bare ruthenium(0001), reaction PhPO3H2 → C6H6O3P* + H* (by O-H scission; PhPO3H2 = phenylphosphonic acid), simulation cell cross-section 1.01 nm²; RPBE//r²SCAN+rVV10 (remark: not checked against measurements); reaction energy to the adsorbed products, relative to the separated reactants: -1.67 eV
NiO(CH2CHCH2)* fragmentation step giving NiO* + CH2CHCH2* on an Ni(111) slab; rev-vdW-DF2 (remark: this method puts whole depositions too far uphill); energy of reaction with all species adsorbed separately: 0.48 eV
elementary step SiF3I* → SiF3* + I* on the Ru/Si-terminated (110) surface of RuSi in the CsCl structure type; optB88-vdW//rev-vdW-DF2 (remark: not checked against measurements); energy of reaction with all species adsorbed separately: -1.44 eV
MoNF* + H* → MoN* + HF* on the Mo/N-terminated β-Mo2N(001) surface; optB88-vdW//rev-vdW-DF2 (remark: this method puts whole depositions too far uphill); energy of reaction with all species adsorbed separately: 2.13 eV
bare tungsten(110), reaction Hf(NMe2)4 → C8H23HfN4* + H* (by C-H scission; Hf(NMe2)4 = tetrakis(dimethylamido)hafnium) at a full inhibitor layer of trimethoxy(propyl)silane (bound by Si(nPr)(OMe)3 → SiC5H13O2* + CH2O* + ½ H2; 2.0 per nm²), simulation cell cross-section 1.48 nm²; r²SCAN+rVV10 (remark: not checked against measurements; the inhibitors move aside, over an unknown barrier); reaction energy to the adsorbed products, relative to the separated reactants: -0.39 eV
clean TiSi2(001) with the C54 structure, reaction MoCl5 → MoCl4* + Cl* at a full inhibitor layer of acetic acid (bound by AcOH → C2H3O2* + H*; 3.2 per nm²), simulation cell cross-section 1.57 nm²; optB88-vdW//r²SCAN+rVV10 (remark: not checked against measurements; other bonds change too; the slab has a lower form); reaction energy to the adsorbed products, relative to the separated reactants: -3.00 eV
a-Al2O3 with an OH site density of 7.2 sites/nm², reaction Mo(cht)(CO)3 → Mo(cht)(CO)2* + CO (Mo(cht)(CO)3 = tricarbonyl(cycloheptatriene)molybdenum) at a full inhibitor layer of ethanol (bound by EtOH + OH* → C2H5O* + H2O; 5.4 per nm²), less one molecule per cell,, simulation cell cross-section 1.11 nm²; optB88-vdW//r²SCAN+rVV10 (remark: not checked against measurements; a spectator ligand has slipped on or left its metal; one patch of a glass that a learned potential made; the separated products may be too high; the slab has a lower form); overall energy change of reaction from isolated reactants to isolated products: 1.44 eV
the reaction Rh(MeCp)(chd)* → Rh(cyclo[CH2CHCHCHCHCH])(MeCp)* + H* on Rh(111), chd: 1,3-cyclohexadiene; r²SCAN+rVV10//rev-vdW-DF2 (remark: this method puts whole depositions too far uphill; the slab's lower magnetic state isn't used); energy of reaction with all species adsorbed separately: -2.69 eV
decomposition of surface-bound Al(CH3)3 to surface-bound Al(CH3)2 and CH3 on aluminum-terminated Al3Ti(110); r²SCAN+rVV10//rev-vdW-DF2 (remark: this method puts whole depositions too far uphill); energy of reaction with all species adsorbed separately: 0.03 eV
decomposition of surface-bound CHCCHCCH to surface-bound CHCCH and CHC on aluminum-terminated RuAl(100); optB88-vdW//rev-vdW-DF2 (remark: not checked against measurements); energy of reaction with all species adsorbed separately: 0.85 eV
elementary step AlH(CH3)2Cl* + Ti(CH3)Cl2* → Ti(CH3)2Cl2* + AlH(CH3)Cl* on the Al-terminated (110) surface of γ-TiAl; optB88-vdW//rev-vdW-DF2 (remark: this method puts whole depositions too far uphill; a bond is so stretched that an adsorbate may be little more than its pieces); energy of reaction with all species adsorbed separately: -0.43 eV
clean TiN (100) facet, reaction MoO2Br2 → MoO2Br* + Br* at a full inhibitor layer of butanethiol (bound by BuSH → C4H9S* + ½ H2; 5.6 per nm²), simulation cell cross-section 1.78 nm²; optB88-vdW//r²SCAN+rVV10 (remark: not checked against measurements; other bonds change too; the inhibitors move aside, over an unknown barrier; the reference layer relaxed to a lower form); reaction energy to the adsorbed products, relative to the separated reactants: -1.03 eV
decomposition of surface-bound CH2CHCH to surface-bound C2H2 and CH2 on silicon-terminated NiSi2(111); optB88-vdW//rev-vdW-DF2 (remark: not checked against measurements); energy of reaction with all species adsorbed separately: 0.99 eV
decomposition of surface-bound SiI3CH3 to surface-bound CH3 and SiI3 on silicon-terminated TaSi2(10-12); optB88-vdW//rev-vdW-DF2 (remark: not checked against measurements); energy of reaction with all species adsorbed separately: -0.79 eV
amorphous Si3N4 with 4.3 NH2 and 4.3 NH per nm², reaction [C2H3O2]* + Hf(NMe2)4 → NMe2* + [C2H3O2]Hf(NMe2)3 (Hf(NMe2)4 = tetrakis(dimethylamido)hafnium) at a full inhibitor layer of acetic acid (bound by AcOH + NH2* → C2H3O2* + NH3; 4.3 per nm²), 1.16 nm² cell; rev-vdW-DF2//r²SCAN+rVV10 (remark: not checked against measurements; its edge-sharing tetrahedra may be unusually reactive; one patch of a glass that a learned potential made; the slab has a lower form); reaction energy to the adsorbed products, relative to the separated reactants: -1.08 eV; overall energy change of reaction from isolated reactants to isolated products: -0.55 eV
Al(CH2CHCH2)(C2H5)2(a) → Al(C2H5)2(a) + CH2CHCH2(a), NiAl(110), Al/Ni termination; optB88-vdW//rev-vdW-DF2 (remark: this method puts whole depositions too far uphill); energy of reaction with all species adsorbed separately: -0.15 eV
*NH2 → *NH + *H on Mo3Si(110) (Si-terminated); r²SCAN+rVV10//rev-vdW-DF2 (remark: not checked against measurements); energy of reaction with all species adsorbed separately: 0.48 eV
reaction cyclo[CH2CH2CH2CH2CH2CH2]* → cyclo[CH2CH2CH2CH2CH2CH]* + H* on Si-terminated hexagonal MoSi2(10-11); r²SCAN+rVV10//rev-vdW-DF2 (remark: not checked against measurements); energy of reaction with all species adsorbed separately: -0.45 eV
Ge0.875Sn0.125(001) 2×1 surface with spectator H adatoms away from the reaction site, its in-plane lattice fixed to that of Ge (−1.9% strain), reaction Cl* + H* → HCl(g) (recombinative desorption) at the two atoms of one dimer (Ge-Cl and Ge-H), periodic surface cell, 2.56 nm²; HSE06-D3(BJ)//r²SCAN+rVV10 (remark: not checked against measurements; one random arrangement of the alloy); reaction energy with products at infinite separation: 1.94 eV; reaction energy ΔE before by-product desorption, products adsorbed: 1.70 eV; product desorption energy: 0.25 eV
reaction AlH(acac)* → Al(acac)* + H* on Mo(110), acac: acetylacetonate; optB88-vdW//rev-vdW-DF2 (remark: this method puts whole depositions too far uphill); energy of reaction with all species adsorbed separately: -0.24 eV
SiH2CH2CHCH2 dissociation into CH2CHCH2 and SiH2 on the Ni-terminated (100) surface of δ-Ni2Si (lattice axes b < a < c); r²SCAN+rVV10//rev-vdW-DF2 (remark: not checked against measurements); energy of reaction with all species adsorbed separately: 0.45 eV
a-HfO2 with an OH site density of 6.7 sites/nm², reaction O-H* + Hf(NMe2)4 → O-Hf(NMe2)3* + HNMe2 (Hf(NMe2)4 = tetrakis(dimethylamido)hafnium) at a full inhibitor layer of ethanol (bound by EtOH + OH* → C2H5O* + H2O; 5.9 per nm²), less one molecule per cell,, simulation cell cross-section 1.19 nm²; optB88-vdW//r²SCAN+rVV10 (remark: not checked against measurements; one patch of a glass that a learned potential made; the separated products may be too high); overall energy change of reaction from isolated reactants to isolated products: -0.20 eV
(100)-oriented NiO with a clean surface, etch step *OH + *OH → *O + H2O(g) (H2O forming from OH and a neighbouring OH; once the site has reacted with 2 HCl), 1.38 nm^2 surface supercell; ωB97M-V//r²SCAN+rVV10 (remark: not checked against measurements; no Hubbard U; other bonds change too; the initial surface may have a lower form); ΔEr to the separated products at the best site found: 1.27 eV
clean Ge(001)-(2×1) apart from the reaction site, reaction GeH2* → Ge* + H2(g) (elimination from an adsorbed fragment; the group's H leaves with one of its own H atoms) bridging the two atoms of one dimer (Ge and Ge), periodic surface cell, 2.56 nm²; r²SCAN+rVV10 (remark: not checked against measurements; the surface rearranged as it relaxed); reaction energy with products at infinite separation: 0.66 eV; reaction energy ΔE before by-product desorption, products adsorbed: 0.61 eV; product desorption energy: 0.05 eV
α-cristobalite SiO2(101) surface with a single-silanol density of 4.9 nm⁻², reaction O-SiMe2(NMe2)* + O → O-SiMe2(NMeCH2)* + OH (hydrogen abstraction by a radical; following O-H* + SiMe2(NMe2)2 → O-SiMe2(NMe2)* + HNMe2; the grafted Si is bonded to one O of the surface), periodic surface cell, 1.63 nm²; r²SCAN+rVV10 (remark: not checked against measurements); reaction energy after desorption of the gaseous product, relative to the separated reactants: -0.53 eV
reaction Pt(CH2)(CH3)2(Cp)* → Pt(CH3)2(Cp)* + CH2* on Si-terminated PtSi(011) (axes b < a < c); r²SCAN+rVV10//rev-vdW-DF2 (remark: this method puts whole depositions too far uphill); energy of reaction with all species adsorbed separately: 0.13 eV
TaCl5* dissociation to TaCl4* + Cl* over ε-TaN(10-11) with N termination; rev-vdW-DF2 (remark: this method puts whole depositions too far uphill); energy of reaction with all species adsorbed separately: -1.78 eV
the reaction TiBr2* → TiBr* + Br* on Si-terminated TiSi(210) (axes b < c < a); r²SCAN+rVV10//rev-vdW-DF2 (remark: this method puts whole depositions too far uphill); energy of reaction with all species adsorbed separately: 0.96 eV
hydrogen-covered silicon (001)-2×1 surface with a single subsurface phosphorus atom immediately under the reacting site, reaction BH3(g) + H* → BH2* + H2(g) (exchange with a surface group; the two bonds swap partners) at a surface Si atom, periodic surface cell, 2.36 nm²; RPBE//r²SCAN+rVV10 (remark: not checked against measurements; a state may be no true minimum); pre-desorption reaction energy, from separated reactants to adsorbed products: -0.15 eV; product desorption energy: -0.11 eV
dimerized Si(100)-(2×1) surface saturated with one H atom per dimer atom, reaction Si-H* + Ru(PhEt)(Et-chd) → Si-Ru(PhEt)(Et-chd·H)* (Ru(PhEt)(Et-chd) = (1-ethyl-1,4-cyclohexadiene)(ethylbenzene)ruthenium), simulation cell cross-section 1.18 nm²; HSE06-D3(BJ)//r²SCAN+rVV10 (remark: not checked against measurements); adsorbed-product state energy with respect to the isolated reactants (with annealing of the surface): -1.09 eV
Ir(CH2CHCH2)3* → Ir(CH2CHCH2)2* + CH2CHCH2* step on the Si-terminated IrSi(011) surface, indexed with b < a < c; r²SCAN+rVV10//rev-vdW-DF2 (remark: this method puts whole depositions too far uphill); energy of reaction with all species adsorbed separately: -2.21 eV
the reaction Co(CO)3(NO)* → Co(CO)3* + NO* on Si-terminated CoSi2(111) precovered with 2.7 O per nm², 1.12 nm² cell; rev-vdW-DF2 (remark: this method puts whole depositions too far uphill; the surface itself rearranges); energy of reaction with all species adsorbed separately: -1.99 eV